Computed values

- bare (111)-oriented gold surface, ordered monolayer of the carboxylic acid C5H10O2 (R-COOH → RCOO* + ½ H2, R = butyl), grafting density 4.58 molecules/nm², 1 per simulation cell: optB88-vdW on rev-vdW-DF2 geometries (remark: not checked against measurements; noisy by about 0.05 eV; without the herringbone reconstruction) work function of the unfunctionalized surface 5.46 eV
- bare Cu(111), ordered monolayer of the amine C10H6F17N (R-NH2 → RNH2*, R = 1H,1H,2H,2H-perfluorodecyl), 3.64 molecules per nm², 2 per cell: optB88-vdW on rev-vdW-DF2 geometries (remark: not checked against measurements; noisy by about 0.05 eV) work function of the unfunctionalized surface 5.06 eV
- bare (110)-oriented tantalum surface, ordered monolayer of the carboxylic acid C9H18O2 (R-COOH → RCOO* + ½ H2, R = octyl), grafting density 4.35 molecules/nm², 1 per simulation cell: optB88-vdW on rev-vdW-DF2 geometries (remark: not checked against measurements; noisy by about 0.05 eV) work function of the unfunctionalized surface 4.99 eV
- clean TiN(100), ordered monolayer of the phosphonic acid C10H6F17O3P (R-PO(OH)2 → RPO3H* + ½ H2, R = 1H,1H,2H,2H-perfluorodecyl), grafting density 3.74 molecules/nm², 2 per simulation cell: optB88-vdW on rev-vdW-DF2 geometries (remark: not checked against measurements; noisy by about 0.05 eV) work function of the unfunctionalized surface 3.19 eV
- bare Co(0001), ordered monolayer of the carboxylic acid C7H6O2 (R-COOH → RCOO* + ½ H2, R = phenyl), 3.17 molecules per nm², 1 per cell: optB88-vdW on rev-vdW-DF2 geometries (remark: not checked against measurements; noisy by about 0.05 eV) work function of the unfunctionalized surface 5.24 eV
- bare (110)-oriented tungsten surface, ordered monolayer of the phosphonic acid C8H19O3P (R-PO(OH)2 → RPO3H* + ½ H2, R = octyl), grafting density 3.54 molecules/nm², 1 per simulation cell: optB88-vdW on rev-vdW-DF2 geometries (remark: not checked against measurements; noisy by about 0.05 eV) work function of the unfunctionalized surface 5.06 eV
- bare (0001)-oriented ruthenium surface, ordered monolayer of the alcohol C8H18O (R-OH → RO* + ½ H2, R = octyl), grafting density 3.97 molecules/nm², 1 per simulation cell: optB88-vdW on rev-vdW-DF2 geometries (remark: not checked against measurements; noisy by about 0.05 eV) work function of the unfunctionalized surface 5.32 eV
- bare (111)-oriented iridium surface, ordered monolayer of the thiol C4H10S (R-SH → RS* + ½ H2, R = butyl), grafting density 3.93 molecules/nm², 1 per simulation cell: optB88-vdW on rev-vdW-DF2 geometries (remark: not checked against measurements; noisy by about 0.05 eV) work function of the unfunctionalized surface 5.77 eV
- bare (110)-oriented molybdenum surface, ordered monolayer of the alkyne C10H18 (R-C≡CH → RCC* + ½ H2, R = octyl), grafting density 4.09 molecules/nm², 2 per simulation cell: optB88-vdW on rev-vdW-DF2 geometries (remark: not checked against measurements; noisy by about 0.05 eV) work function of the unfunctionalized surface 4.85 eV
- bare (111)-oriented silver surface, ordered monolayer of the thiol C12H26S (R-SH → RS* + ½ H2, R = dodecyl), grafting density 3.97 molecules/nm², 2 per simulation cell: r2SCAN+rVV10 on rev-vdW-DF2 geometries (remark: not checked against measurements) work function of the unfunctionalized surface 4.55 eV